ordered YTe0.75Se1.25 [#42]
functional: HSE
remark: doubtful: the cell and its end members may not have kept one structure
excess enthalpy over a mechanical mixture of P4/nmm YTe2 and P4/nmm YSe2: 31.21 meV per atom